Relaxed structures from a DFT study of interstitial H near the interface of nitrided SiO2 on Si(110)

They can include metastable forms and reference structures, such as a clean host or a free molecule. Learned potentials proposed many of the starting structures, and made any amorphous part.

A periodic cell (H5N8O68Si155, charge +1), relaxed in r2SCAN:
236
Lattice="10.8886 0 0 0 11.5491 0 -0.726 -0.4287 31.4864" pbc="T T T"
Si 1.313 7.753 0.548
Si 2.529 5.629 0.694
Si 7.74 1.757 0.869
Si 7.952 5.502 0.937
Si 6.662 7.479 0.918
Si 2.799 9.514 0.882
Si 6.532 11.322 0.926
Si 7.951 9.436 1.023
Si 1.241 11.332 0.974
Si 2.343 1.871 1.071
Si 1.072 3.842 1.079
Si 6.494 3.687 1.152
Si 10.769 7.596 2.604
Si 9.316 1.76 2.696
Si 3.824 5.696 2.735
Si 9.34 5.697 2.814
Si 5.294 7.522 2.843
Si 3.783 1.756 2.942
Si 10.595 3.734 2.92
Si 3.954 9.457 2.892
Si 9.349 9.477 2.893
Si 5.21 11.411 2.868
Si 10.723 11.396 2.87
Si 5.096 3.72 2.971
Si 1.131 7.571 4.648
Si 7.969 1.788 4.669
Si 2.481 5.653 4.682
Si 7.968 5.664 4.747
Si 2.506 9.472 4.747
Si 1.14 3.709 4.781
Si 6.604 3.726 4.77
Si 6.606 7.56 4.783
Si 7.967 9.479 4.795
Si 1.146 11.401 4.813
Si 6.617 11.419 4.752
Si 2.482 1.776 4.863
Si 9.313 1.792 6.631
Si 3.864 5.638 6.618
Si 10.673 7.567 6.617
Si 3.891 1.79 6.734
Si 5.247 3.721 6.691
Si 10.675 3.716 6.692
Si 9.32 5.64 6.676
Si 5.225 7.561 6.68
Si 3.872 9.487 6.672
Si 9.309 9.483 6.719
Si 5.245 11.408 6.683
Si 10.662 11.406 6.71
Si 2.52 1.786 8.645
Si 7.954 1.787 8.57
Si 1.158 3.71 8.598
Si 6.601 3.718 8.606
Si 2.511 5.639 8.556
Si 7.961 5.643 8.606
Si 1.15 7.563 8.556
Si 6.589 7.558 8.604
Si 2.509 9.49 8.592
Si 7.95 9.481 8.637
Si 1.152 11.414 8.618
Si 6.595 11.408 8.62
Si -0.207 -0.139 10.536
Si 9.323 1.783 10.498
Si -0.204 3.709 10.51
Si 5.232 3.716 10.515
Si 3.868 5.638 10.486
Si 9.327 5.64 10.532
Si -0.202 7.566 10.505
Si 5.225 7.564 10.517
Si 3.867 9.487 10.519
Si 5.234 -0.142 10.555
Si 3.88 1.785 10.566
Si 9.321 9.486 10.555
Si 7.952 1.776 12.417
Si 1.158 3.703 12.426
Si 6.604 3.705 12.419
Si 2.512 5.64 12.411
Si 1.153 7.567 12.442
Si 6.594 7.571 12.432
Si 1.156 -0.139 12.459
Si 6.598 -0.141 12.489
Si 2.524 1.774 12.495
Si 7.95 5.646 12.453
Si 2.521 9.492 12.451
Si 7.962 9.486 12.488
Si -0.272 3.697 14.287
Si 5.223 3.688 14.313
Si 3.916 5.637 14.301
Si -0.215 -0.14 14.369
Si 3.88 1.756 14.439
Si 9.287 1.757 14.351
Si 9.308 5.643 14.385
Si -0.21 7.568 14.379
Si 5.254 7.583 14.358
Si 3.908 9.516 14.362
Si 9.328 9.494 14.419
Si 5.29 -0.143 14.469
Si 1.112 3.713 16.143
Si 6.584 3.673 16.202
Si 2.498 5.602 16.153
Si 1.272 7.586 16.214
Si 6.681 7.609 16.239
Si 1.075 -0.157 16.333
Si 2.414 1.789 16.31
Si 7.948 1.771 16.297
Si 7.912 5.62 16.3
Si 2.543 9.545 16.264
Si 8.072 9.493 16.426
Si 6.615 -0.188 16.475
Si 3.929 5.624 17.968
Si 5.223 7.55 18.025
Si 5.226 3.698 18.086
Si -0.165 3.751 18.07
Si 9.422 5.679 18.082
Si -0.003 7.478 18.14
Si 3.745 1.767 18.233
Si 9.319 1.852 18.2
Si -0.264 -0.09 18.315
Si 5.086 -0.117 18.344
Si 3.791 9.368 18.25
Si 9.481 9.355 18.381
O 0.956 3.949 19.291
O 6.326 3.995 19.324
H 8.459 1.927 19.416
O 3.201 5.81 19.442
O 5.945 7.461 19.51
O 2.755 8.893 19.471
O 0.716 0.203 19.61
O 9.049 5.915 19.71
N 0.646 7.069 19.77
O 8.632 8.996 19.772
O 5.628 0.385 19.882
N 3.157 1.41 19.903
Si 1.844 8.05 20.535
Si 1.66 1.022 20.623
Si 10.282 6.31 20.724
Si 4.611 1.268 20.837
Si 1.06 3.876 20.905
Si 5.993 4.019 20.912
Si 3.441 5.658 21.035
Si 5.908 7.115 21.077
O 4.964 2.817 21.151
O 0.887 2.312 21.281
Si 8.548 8.425 21.282
N 5.185 5.526 21.35
O 1.089 9.206 21.402
O 2.507 4.397 21.457
N -0.226 4.84 21.583
O 7.418 7.294 21.579
O 7.338 3.559 21.726
N 2.813 7.138 21.702
O 9.824 7.513 21.735
O 2.011 0.088 21.884
O 5.146 8.266 21.942
O 8.309 9.712 22.216
O 4.658 0.622 22.316
O 8.234 0.874 22.317
Si 1.701 10.204 22.509
Si 7.79 2.389 22.779
Si 3.778 8.103 22.787
Si 10.036 4.419 23.119
O 3.059 9.517 23.073
Si 8.036 10.999 23.13
O 9.169 3.059 23.373
O 8.959 5.578 23.627
Si 5.498 0.723 23.69
O 6.477 2.072 23.738
O 0.65 10.423 23.686
O 6.527 11.01 23.733
O 0.458 4.449 24.067
O 4.186 7.533 24.269
O 9.041 10.851 24.383
O 6.696 6.774 24.514
Si 8.211 6.437 24.685
O 4.408 0.644 24.894
Si -0.34 10.641 24.905
Si 5.256 6.961 25.321
Si 0.904 5.162 25.439
O 0.766 6.802 25.376
O 9.048 7.34 25.643
O 4.831 5.478 25.727
O 0.044 0.413 25.751
O 2.375 4.63 25.845
O -0.2 9.311 25.845
H 7.55 4.953 25.895
H 8.283 4.998 26.113
Si -0.32 7.745 26.163
Si 4.115 -0.105 26.301
O 4.93 10.066 26.292
O -0.292 4.752 26.467
Si 3.809 4.64 26.644
O 5.577 7.715 26.712
O 2.584 11.041 26.703
O 4.625 3.251 26.832
Si -0.447 0.792 27.248
O 8.96 0.14 27.383
Si 5.608 9.171 27.442
O 4.714 0.773 27.508
O -0.468 2.377 27.477
O 7.131 9.673 27.631
O -0.293 7.428 27.735
Si -0.209 3.919 27.853
Si 4.827 2.255 28.11
O 3.567 5.3 28.101
Si 1.877 10.718 28.146
O 0.603 0.143 28.3
O 1.448 9.174 28.378
Si 8.195 10.648 28.359
O 1.252 4.166 28.458
O 9.567 4.527 28.85
O 4.791 9.185 28.859
O 6.193 2.26 28.97
Si 0.675 7.864 28.975
O 9.332 9.7 29.004
O 3.615 2.678 29.07
Si 2.306 5.203 29.135
O 1.754 6.704 29.22
O 2.95 11.019 29.33
O 7.431 -0.027 29.475
O 8.591 2.371 29.777
Si 7.246 1.506 29.988
Si 3.98 9.973 30.053
Si 9.111 3.825 30.245
H 2.717 0.952 30.527
N -0.131 7.999 30.493
Si 9.653 9.323 30.546
Si 3.423 3.082 30.63
N 2.627 4.626 30.707
O 8.05 4.779 30.998
O 3.092 9.025 31.027
O 4.964 10.852 30.973
N 2.626 1.71 31.196
O -0.496 3.524 31.151
H 5.063 7.085 31.194
O 8.254 8.928 31.221
O -0.573 10.643 31.224
O 4.878 3.343 31.259

A periodic cell (H5N8O68Si155, charge -1), relaxed in r2SCAN:
236
Lattice="10.8886 0 0 0 11.5491 0 -0.726 -0.4287 31.4864" pbc="T T T"
Si 1.363 7.745 0.505
Si 2.522 5.606 0.604
Si 7.816 1.728 0.948
Si 6.73 7.461 0.931
Si 2.847 9.501 0.86
Si 1.321 11.347 0.915
Si 2.472 1.884 0.972
Si 1.086 3.779 0.986
Si 8.042 5.5 0.974
Si 8.022 9.419 1.035
Si 6.594 11.294 0.956
Si 6.581 3.693 1.186
Si -0.046 7.595 2.596
Si 9.369 1.752 2.744
Si 3.83 5.659 2.69
Si 9.432 5.69 2.833
Si 5.313 7.493 2.82
Si 10.802 11.404 2.842
Si 3.832 1.745 2.913
Si 10.678 3.715 2.899
Si 3.989 9.441 2.885
Si 9.427 9.476 2.893
Si 5.25 11.389 2.876
Si 5.144 3.709 2.977
Si 1.179 7.563 4.646
Si 8.013 1.781 4.695
Si 2.528 5.643 4.668
Si 8.018 5.652 4.739
Si 2.551 9.463 4.745
Si 2.533 1.767 4.842
Si 1.191 3.699 4.774
Si 6.644 3.719 4.777
Si 6.643 7.545 4.756
Si 8.011 9.47 4.777
Si 1.194 11.394 4.802
Si 6.659 11.41 4.754
Si 9.347 1.787 6.647
Si 3.902 5.635 6.609
Si 10.709 7.561 6.608
Si 3.929 1.785 6.721
Si 5.285 3.719 6.693
Si 10.711 3.711 6.681
Si 9.353 5.635 6.674
Si 5.269 7.556 6.665
Si 3.912 9.482 6.668
Si 9.34 9.476 6.709
Si 5.284 11.403 6.681
Si 10.696 11.399 6.695
Si 2.541 5.64 8.544
Si 1.176 7.563 8.55
Si 2.547 1.785 8.629
Si 7.983 1.786 8.579
Si 1.185 3.711 8.59
Si 6.628 3.717 8.61
Si 7.99 5.641 8.602
Si 6.617 7.557 8.597
Si 2.538 9.488 8.583
Si 7.979 9.481 8.628
Si 1.178 11.411 8.607
Si 6.623 11.407 8.621
Si -0.185 -0.137 10.527
Si 5.252 -0.139 10.55
Si 9.344 1.787 10.503
Si -0.181 3.713 10.503
Si 5.25 3.719 10.512
Si 3.885 5.642 10.48
Si 9.346 5.643 10.529
Si -0.18 7.569 10.499
Si 5.245 7.567 10.508
Si 3.885 9.49 10.514
Si 9.34 9.489 10.549
Si 3.895 1.788 10.558
Si 7.963 1.784 12.415
Si 1.168 3.71 12.425
Si 6.613 3.712 12.417
Si 2.524 5.648 12.405
Si 7.962 5.653 12.445
Si 1.162 7.574 12.439
Si 6.603 7.578 12.428
Si 2.533 9.498 12.444
Si 1.166 -0.133 12.455
Si 6.607 -0.133 12.485
Si 2.535 1.781 12.486
Si 7.973 9.494 12.478
Si 9.287 1.768 14.35
Si -0.271 3.709 14.283
Si 5.226 3.699 14.308
Si 3.917 5.648 14.299
Si -0.215 -0.13 14.362
Si 3.881 1.767 14.435
Si 9.308 5.655 14.38
Si -0.208 7.58 14.373
Si 5.258 7.594 14.354
Si 3.912 9.528 14.357
Si 9.326 9.504 14.413
Si 5.294 -0.131 14.462
Si 1.101 3.729 16.144
Si 2.487 5.618 16.142
Si 6.576 3.685 16.201
Si 1.266 7.605 16.209
Si 6.672 7.622 16.241
Si 1.067 -0.141 16.328
Si 2.404 1.804 16.299
Si 7.942 1.784 16.292
Si 7.906 5.633 16.291
Si 2.538 9.563 16.252
Si 8.068 9.506 16.417
Si 6.609 -0.175 16.469
Si 3.905 5.636 17.964
Si 5.199 7.563 18.02
Si 5.203 3.712 18.078
Si -0.176 3.773 18.076
Si 9.417 5.704 18.068
Si -0.005 7.501 18.14
Si 3.717 1.778 18.23
Si 9.31 1.871 18.194
Si 3.772 9.383 18.244
Si -0.277 -0.073 18.314
Si 5.067 -0.099 18.332
Si 9.467 9.373 18.379
O 0.928 3.968 19.297
O 6.3 4.027 19.301
H 8.441 1.942 19.403
O 3.174 5.812 19.428
O 2.728 8.908 19.445
O 5.894 7.482 19.504
O 0.694 0.222 19.606
O 9.028 5.955 19.676
O 8.599 9.027 19.744
N 0.634 7.09 19.755
O 5.614 0.417 19.852
N 3.129 1.402 19.887
Si 1.825 8.075 20.538
Si 1.632 1.038 20.635
Si 10.252 6.339 20.719
Si 4.59 1.289 20.821
Si 1.005 3.909 20.927
Si 5.96 4.049 20.898
Si 3.407 5.679 21.032
O 4.915 2.85 21.093
Si 5.878 7.143 21.083
O 0.859 2.332 21.267
N 5.151 5.55 21.328
Si 8.522 8.465 21.276
O 2.466 4.423 21.448
O 1.075 9.242 21.385
O 7.397 7.332 21.522
N -0.284 4.874 21.567
O 7.298 3.578 21.685
N 2.791 7.161 21.687
O 9.814 7.571 21.686
O 1.968 0.106 21.896
O 5.109 8.289 21.933
O 8.304 9.776 22.168
O 4.636 0.641 22.283
O 8.199 0.921 22.271
Si 1.672 10.215 22.53
Si 7.756 2.429 22.767
Si 3.76 8.106 22.814
Si 9.931 4.519 23.14
O 3.038 9.528 23.062
Si 8.02 11.052 23.1
O 9.118 3.107 23.342
O 8.921 5.686 23.62
Si 5.471 0.744 23.674
O 6.433 2.099 23.696
O 0.623 10.404 23.706
O 6.51 11.039 23.686
O 0.389 4.48 24.03
O 4.149 7.514 24.267
O 9.031 10.948 24.342
O 6.677 6.832 24.474
O 4.373 0.632 24.843
Si 8.082 6.157 24.937
Si -0.384 10.649 24.921
O 0.62 6.872 25.288
Si 5.277 6.923 25.294
Si 0.82 5.249 25.38
O 2.317 4.829 25.709
O 4.836 5.441 25.689
O 8.923 7.302 25.711
O 0.051 0.405 25.77
H 7.815 5.005 25.804
O -0.337 9.33 25.857
Si -0.478 7.742 26.14
Si 4.187 -0.006 26.329
O 4.955 10.126 26.301
Si 3.718 4.623 26.525
O -0.289 4.773 26.468
O 4.146 3.105 26.657
O 5.534 7.731 26.689
O 2.655 11.136 26.766
Si -0.428 0.794 27.27
O 8.986 0.122 27.415
O 4.894 0.884 27.435
Si 5.616 9.178 27.411
O -0.47 2.377 27.496
H 6.225 3.24 27.749
O -0.262 7.447 27.715
O 7.138 9.68 27.666
Si -0.189 3.93 27.832
Si 5.023 2.422 28.039
O 3.548 5.375 27.973
Si 1.929 10.756 28.172
O 0.63 0.154 28.327
O 1.279 4.148 28.434
O 1.502 9.202 28.386
Si 8.248 10.604 28.384
O 9.632 4.519 28.895
Si 0.721 7.869 28.927
O 4.811 9.188 28.851
O 3.786 2.943 29.027
O 9.392 9.62 28.974
Si 2.355 5.198 29.051
O 1.768 6.693 29.209
O 2.99 11.034 29.385
O 5.813 1.735 29.496
O 7.653 -0.137 29.638
O 8.339 2.455 29.66
Si 7.217 1.366 30.098
Si 4.03 9.964 30.051
Si 9.065 3.775 30.21
H 2.987 1.009 30.506
N -0.069 7.997 30.48
Si 9.709 9.307 30.523
Si 3.582 3.182 30.586
N 2.667 4.667 30.662
O 8.141 4.816 31.044
O 3.143 8.997 31.026
O 5.024 10.771 31.027
O -0.607 3.267 31.146
N 2.833 1.766 31.169
H 5.16 7.062 31.189
O 8.333 8.901 31.248
O -0.518 10.636 31.202
O 4.938 3.577 31.364

A periodic cell (H5N8O68Si155, net moment 1 μB), relaxed in r2SCAN:
236
Lattice="10.8886 0 0 0 11.5491 0 -0.726 -0.4287 31.4864" pbc="T T T"
Si 1.357 7.748 0.492
Si 2.525 5.604 0.595
Si 7.818 1.724 0.947
Si 6.725 7.462 0.924
Si 2.85 9.498 0.852
Si 1.313 11.346 0.911
Si 6.591 11.297 0.95
Si 2.472 1.882 0.963
Si 1.079 3.779 0.976
Si 8.045 5.503 0.965
Si 8.021 9.416 1.03
Si 6.583 3.697 1.177
Si -0.044 7.594 2.587
Si 9.362 1.754 2.744
Si 3.828 5.658 2.682
Si 9.432 5.694 2.826
Si 5.312 7.489 2.814
Si 10.801 11.401 2.841
Si 3.826 1.749 2.908
Si 10.679 3.71 2.894
Si 3.984 9.443 2.882
Si 9.423 9.478 2.891
Si 5.248 11.386 2.874
Si 5.147 3.702 2.975
Si 1.177 7.563 4.637
Si 8.013 1.776 4.701
Si 2.531 5.636 4.662
Si 8.02 5.648 4.732
Si 2.551 9.458 4.744
Si 2.533 1.761 4.841
Si 1.187 3.7 4.77
Si 6.643 3.719 4.775
Si 6.639 7.547 4.752
Si 8.01 9.467 4.774
Si 1.19 11.395 4.801
Si 6.652 11.412 4.755
Si 3.899 5.636 6.605
Si 10.711 7.554 6.603
Si 3.925 1.786 6.722
Si 9.346 1.785 6.651
Si 5.284 3.715 6.693
Si 10.711 3.705 6.68
Si 9.349 5.636 6.672
Si 5.27 7.551 6.663
Si 3.909 9.482 6.668
Si 9.339 9.476 6.708
Si 5.282 11.398 6.684
Si 10.698 11.394 6.698
Si 2.541 5.634 8.543
Si 1.173 7.562 8.549
Si 2.547 1.78 8.633
Si 7.984 1.781 8.584
Si 1.183 3.711 8.591
Si 6.625 3.717 8.61
Si 7.991 5.636 8.602
Si 6.615 7.557 8.598
Si 2.54 9.482 8.586
Si 7.981 9.474 8.629
Si 1.177 11.41 8.611
Si 6.62 11.407 8.623
Si -0.184 -0.141 10.532
Si 9.343 1.786 10.507
Si -0.18 3.709 10.506
Si 5.25 3.714 10.515
Si 3.883 5.642 10.482
Si 9.344 5.642 10.53
Si -0.179 7.564 10.501
Si 5.247 7.562 10.51
Si 3.883 9.488 10.519
Si 3.894 1.787 10.561
Si 9.339 9.488 10.553
Si 5.253 11.404 10.554
Si 7.964 1.779 12.421
Si 1.168 3.71 12.427
Si 6.612 3.712 12.42
Si 2.526 5.644 12.408
Si 7.963 5.649 12.449
Si 1.162 7.573 12.442
Si 6.603 7.577 12.432
Si 2.533 9.494 12.449
Si 1.165 -0.133 12.459
Si 6.606 -0.134 12.49
Si 2.536 1.777 12.491
Si 7.974 9.489 12.483
Si -0.269 3.705 14.287
Si 5.227 3.696 14.313
Si 3.917 5.648 14.303
Si -0.214 -0.133 14.367
Si 3.88 1.767 14.439
Si 9.287 1.768 14.356
Si 9.308 5.654 14.385
Si -0.206 7.575 14.378
Si 5.26 7.591 14.358
Si 3.912 9.527 14.361
Si 9.327 9.503 14.418
Si 5.295 -0.134 14.467
Si 1.101 3.728 16.149
Si 2.489 5.614 16.147
Si 6.577 3.685 16.204
Si 1.267 7.605 16.214
Si 6.673 7.623 16.245
Si 1.066 -0.142 16.333
Si 2.406 1.801 16.306
Si 7.945 1.782 16.299
Si 7.908 5.631 16.295
Si 2.54 9.562 16.255
Si 8.071 9.504 16.422
Si 6.609 -0.174 16.473
Si 3.905 5.637 17.971
Si 5.203 7.564 18.026
Si 5.209 3.713 18.084
Si -0.174 3.771 18.083
Si 9.418 5.705 18.073
Si -0.002 7.499 18.147
Si 3.716 1.783 18.238
Si 9.31 1.871 18.203
Si 3.771 9.385 18.249
Si -0.275 -0.075 18.321
Si 5.07 -0.099 18.338
Si 9.468 9.372 18.387
O 0.932 3.971 19.299
O 6.306 4.034 19.302
H 8.438 1.938 19.409
O 3.175 5.81 19.431
O 2.728 8.904 19.444
O 5.896 7.488 19.507
O 0.701 0.222 19.605
O 9.03 5.955 19.678
O 8.601 9.024 19.747
N 0.635 7.091 19.759
O 5.618 0.422 19.85
N 3.133 1.401 19.888
Si 1.827 8.076 20.545
Si 1.635 1.039 20.639
Si 10.252 6.339 20.724
Si 4.595 1.292 20.825
Si 1.008 3.911 20.932
Si 5.965 4.053 20.902
Si 3.409 5.679 21.038
O 4.917 2.854 21.087
Si 5.881 7.145 21.089
O 0.86 2.333 21.266
N 5.154 5.553 21.328
Si 8.524 8.467 21.283
O 1.078 9.246 21.385
O 2.469 4.422 21.451
O 7.4 7.332 21.524
N -0.284 4.873 21.567
O 7.301 3.578 21.686
N 2.793 7.162 21.69
O 9.817 7.573 21.689
O 1.974 0.106 21.897
O 5.11 8.292 21.935
O 8.305 9.779 22.169
O 4.641 0.643 22.283
O 8.2 0.923 22.275
Si 1.675 10.217 22.534
Si 7.758 2.43 22.772
Si 3.761 8.108 22.819
Si 9.933 4.519 23.142
O 3.038 9.529 23.066
Si 8.021 11.054 23.104
O 9.12 3.108 23.346
O 8.925 5.688 23.621
Si 5.473 0.747 23.677
O 6.434 2.103 23.699
O 0.623 10.408 23.707
O 6.51 11.041 23.69
O 0.394 4.482 24.026
O 4.151 7.513 24.269
O 9.031 10.947 24.346
O 6.682 6.835 24.473
O 4.372 0.637 24.843
Si 8.086 6.161 24.937
Si -0.383 10.652 24.922
O 0.625 6.876 25.283
Si 5.282 6.924 25.293
Si 0.825 5.253 25.374
O 2.319 4.832 25.709
O 4.842 5.441 25.689
O 8.928 7.308 25.709
O 0.052 0.409 25.771
H 7.819 5.011 25.806
O -0.33 9.335 25.862
Si -0.472 7.746 26.135
Si 4.184 -0.005 26.325
O 4.949 10.126 26.296
Si 3.722 4.626 26.52
O -0.285 4.779 26.463
O 4.147 3.108 26.653
O 5.536 7.732 26.689
O 2.652 11.14 26.766
Si -0.429 0.8 27.268
O 8.983 0.132 27.418
O 4.89 0.882 27.436
Si 5.614 9.18 27.404
O -0.471 2.383 27.499
O -0.254 7.446 27.711
O 7.133 9.688 27.664
H 6.225 3.233 27.753
Si -0.19 3.936 27.825
Si 5.016 2.422 28.028
O 3.55 5.377 27.971
Si 1.926 10.763 28.17
O 0.626 0.158 28.33
O 1.274 4.156 28.438
O 1.504 9.208 28.395
Si 8.245 10.609 28.377
O 4.809 9.192 28.847
O 9.628 4.525 28.888
Si 0.725 7.871 28.921
O 3.781 2.941 29.021
Si 2.355 5.203 29.045
O 9.388 9.622 28.969
O 1.773 6.699 29.222
O 2.986 11.041 29.388
O 5.802 1.732 29.503
O 7.655 -0.135 29.641
O 8.33 2.461 29.663
Si 4.029 9.971 30.042
Si 7.211 1.367 30.086
Si 9.06 3.783 30.199
H 2.967 1.015 30.489
N -0.073 7.997 30.476
Si 9.704 9.306 30.515
Si 3.582 3.181 30.577
N 2.669 4.667 30.659
O 8.141 4.826 31.038
O 3.147 9.004 31.026
O 5.027 10.771 31.024
O -0.615 3.273 31.142
N 2.832 1.765 31.166
H 5.156 7.055 31.181
O 8.329 8.9 31.245
O -0.523 10.632 31.203
O 4.936 3.576 31.362

A periodic cell (H5N8O68Si155, charge +1), relaxed in r2SCAN:
236
Lattice="10.8886 0 0 0 11.5491 0 -0.726 -0.4287 31.4864" pbc="T T T"
Si 1.34 7.769 0.542
Si 2.546 5.644 0.694
Si 7.769 1.775 0.861
Si 7.984 5.517 0.931
Si 6.691 7.493 0.911
Si 2.834 9.53 0.863
Si 6.558 11.343 0.921
Si 7.974 9.456 1.019
Si 1.274 11.348 0.974
Si 2.369 1.89 1.08
Si 1.093 3.855 1.085
Si 6.523 3.706 1.153
Si 10.795 7.617 2.602
Si 9.34 1.778 2.693
Si 3.843 5.713 2.733
Si 9.364 5.718 2.812
Si 5.317 7.538 2.835
Si 3.804 1.775 2.947
Si 10.616 3.754 2.924
Si 3.976 9.473 2.88
Si 9.372 9.496 2.888
Si 5.228 11.43 2.858
Si 10.748 11.413 2.867
Si 5.118 3.738 2.968
Si 1.149 7.591 4.648
Si 7.985 1.807 4.664
Si 2.498 5.673 4.681
Si 7.986 5.684 4.743
Si 2.525 9.492 4.739
Si 6.634 11.437 4.745
Si 1.157 3.729 4.785
Si 6.622 3.746 4.769
Si 6.622 7.579 4.778
Si 7.983 9.499 4.79
Si 1.163 11.42 4.813
Si 2.498 1.796 4.865
Si 9.325 1.812 6.628
Si 3.877 5.659 6.618
Si 10.686 7.589 6.615
Si 3.904 1.81 6.735
Si 5.26 3.743 6.689
Si 10.686 3.737 6.693
Si 9.332 5.662 6.675
Si 5.238 7.583 6.676
Si 3.884 9.508 6.667
Si 9.321 9.504 6.717
Si 5.257 11.429 6.677
Si 10.674 11.427 6.708
Si 1.159 -0.112 8.618
Si 2.527 1.809 8.645
Si 7.962 1.809 8.568
Si 1.165 3.732 8.6
Si 6.609 3.74 8.606
Si 2.519 5.661 8.554
Si 7.969 5.666 8.604
Si 1.158 7.586 8.556
Si 6.597 7.581 8.602
Si 2.516 9.512 8.587
Si 7.958 9.504 8.635
Si 6.603 11.43 8.616
Si -0.204 -0.116 10.536
Si 9.326 1.807 10.498
Si -0.2 3.733 10.51
Si 5.235 3.739 10.514
Si 3.871 5.662 10.486
Si 9.33 5.663 10.532
Si -0.199 7.589 10.505
Si 5.229 7.587 10.512
Si 3.87 9.51 10.515
Si 5.237 -0.12 10.55
Si 3.883 1.808 10.567
Si 9.324 9.509 10.557
Si 7.949 1.8 12.415
Si 1.157 3.727 12.428
Si 6.601 3.73 12.421
Si 2.511 5.664 12.41
Si 1.151 7.591 12.443
Si 6.593 7.595 12.429
Si 2.519 9.515 12.445
Si 1.154 -0.115 12.46
Si 6.596 -0.117 12.486
Si 2.523 1.798 12.494
Si 7.949 5.67 12.453
Si 7.961 9.511 12.49
Si 9.282 1.781 14.349
Si -0.278 3.721 14.287
Si 5.216 3.714 14.315
Si 3.907 5.663 14.303
Si -0.221 -0.116 14.371
Si 3.873 1.781 14.44
Si 9.303 5.667 14.386
Si -0.216 7.593 14.379
Si 5.249 7.608 14.352
Si 3.902 9.541 14.356
Si 9.321 9.518 14.427
Si 5.283 -0.118 14.464
Si 1.096 3.74 16.149
Si 2.478 5.629 16.15
Si 6.577 3.696 16.203
Si 1.253 7.617 16.222
Si 6.676 7.632 16.23
Si 1.065 -0.131 16.337
Si 2.4 1.816 16.308
Si 7.942 1.794 16.295
Si 7.904 5.643 16.3
Si 2.532 9.572 16.255
Si 8.065 9.517 16.437
Si 6.609 -0.164 16.465
Si 3.91 5.641 17.96
Si 5.208 7.564 18.003
Si 5.21 3.716 18.084
Si -0.18 3.782 18.08
Si 9.405 5.709 18.09
Si 3.73 1.785 18.23
Si 9.309 1.878 18.201
Si -0.029 7.512 18.15
Si 3.786 9.385 18.233
Si -0.271 -0.061 18.325
Si 5.076 -0.096 18.328
Si 9.458 9.394 18.414
O 0.933 3.971 19.304
O 6.301 4.004 19.329
H 8.442 1.948 19.413
O 3.183 5.828 19.432
O 2.749 8.9 19.445
O 5.924 7.465 19.485
O 0.706 0.235 19.623
O 9.03 5.953 19.712
N 0.626 7.091 19.768
O 8.611 9.086 19.815
O 5.628 0.412 19.862
N 3.151 1.421 19.905
Si 1.833 8.069 20.514
Si 1.65 1.055 20.635
Si 10.254 6.351 20.741
Si 4.613 1.287 20.819
Si 1.027 3.914 20.924
Si 5.972 4.041 20.918
Si 3.419 5.678 21.026
Si 5.889 7.135 21.057
O 4.946 2.832 21.169
O 0.877 2.342 21.29
N 5.162 5.548 21.343
Si 8.505 8.463 21.313
O 1.092 9.246 21.363
O 2.488 4.422 21.456
O 7.397 7.309 21.541
N -0.25 4.884 21.594
O 7.317 3.571 21.722
N 2.793 7.162 21.687
O 9.809 7.581 21.724
O 2.009 0.122 21.902
O 5.119 8.306 21.896
O 4.707 0.613 22.297
O 8.18 9.73 22.269
O 8.143 0.877 22.4
Si 1.683 10.223 22.492
Si 7.781 2.441 22.805
Si 3.765 8.124 22.761
O 3.04 9.538 23.07
Si 10 4.495 23.154
Si 7.992 11.005 23.21
O 9.172 3.08 23.359
O 0.595 10.41 23.642
Si 5.479 0.824 23.685
O 8.967 5.638 23.654
O 6.443 2.15 23.762
O 6.481 11.07 23.928
O 0.468 4.464 24.057
O 4.202 7.565 24.234
O 9.013 10.838 24.439
O 6.748 6.868 24.506
O 4.343 0.736 24.867
Si 8.163 6.181 24.948
Si -0.343 10.615 24.905
Si 5.316 6.969 25.239
Si 0.924 5.194 25.416
O 0.795 6.831 25.377
H 5.801 10.353 25.377
O 9.05 7.345 25.635
O 0.083 0.413 25.705
O 4.84 5.531 25.729
O 2.399 4.652 25.824
H 7.87 5.09 25.885
O -0.172 9.319 25.867
Si -0.358 7.729 26.14
O 5.17 10.257 26.156
Si 4.09 0.025 26.281
O -0.233 4.782 26.474
Si 3.821 4.689 26.628
O 5.511 7.825 26.633
O 2.693 10.904 26.705
O 4.63 3.286 26.827
Si -0.403 0.819 27.195
O 9.008 0.157 27.356
O -0.433 2.393 27.45
Si 5.697 9.185 27.433
O 4.699 0.824 27.508
O 7.201 9.689 27.602
O -0.28 7.446 27.731
Si -0.179 3.939 27.835
Si 4.847 2.322 28.115
O 3.579 5.323 28.1
Si 1.899 10.693 28.15
O 0.664 0.16 28.229
O 1.481 9.168 28.417
Si 8.263 10.68 28.352
O 1.282 4.144 28.471
O 4.778 9.332 28.744
O 9.614 4.538 28.857
O 6.216 2.276 28.958
Si 0.674 7.852 28.969
O 9.38 9.729 29.006
O 3.637 2.707 29.083
Si 2.32 5.202 29.133
O 1.753 6.697 29.236
O 2.95 11.07 29.331
O 7.452 -0.005 29.437
O 8.618 2.382 29.762
Si 7.274 1.525 29.977
Si 3.996 10.038 30.04
Si 9.145 3.835 30.238
H 2.71 0.994 30.516
N -0.121 8.005 30.496
Si 3.45 3.108 30.645
Si 9.681 9.339 30.551
N 2.652 4.645 30.714
O 5.019 10.879 30.94
O 8.08 4.785 30.995
O 3.14 9.058 31.003
N 2.664 1.729 31.212
O -0.479 3.513 31.162
H 5.097 7.103 31.182
O 8.265 8.967 31.204
O -0.54 10.659 31.224
O 4.912 3.367 31.257
